Computed values

crystal; space group; case; experimental value; functional; remark; mean electron mass [m_e]
La2BiAlO6; P-6m2; -; -; DFT-PBE; -; 0.59
Ba2TiSnO6; P4/mmm; -; -; WC; doubtful; 0.66
ordered Cs1.5Rb0.5PtCl6; P-4m2; [001], [100] shear strain component = +2.25%; -; DFT-PBE; doubtful; 1.00
Al1 N3 Sc2; P-3m1; +2.4% axial strain in the [0001] direction; -; GLLB-SC; -; 0.40
Bi1 Cu2 S4 Sb1; P2_1/m; uniaxial ε_[010] = +2.4%, ε⊥ = 0; -; DFT-PBE; -; 0.45
Mg2Zn2SeTe3; Pm; +3% biaxial strain in the (001) plane; -; PBE+D3; -; 0.11
rhombohedral KNbO3; R3m; +0.5% axial strain in the [11-20] direction; -; DFT (r2SCAN); -; 0.72
Cs2KLiCl4; P4mm; -; -; PW91; -; 0.51
I6 Pb2 Sn1; P3m1; (0001)-plane biaxial strain: +4.5%, cell clamped out of plane; -; DFT (LDA); -; 0.39
ZnSnF6; Pm; -; -; PBE+D3(BJ); -; 0.47
RbCdBr3; P63mc; -; -; DFT-PBEsol; -; 0.30
O2 Si1; Pna2_1; -1.5% axial strain in the [001] direction; O2 Si1 (amorphous): electron mass = 0.5 m_e (film, tunnelling effective mass, thermally grown thin oxide, Fowler-Nordheim tunnelling); DFT-PBE; -; 0.55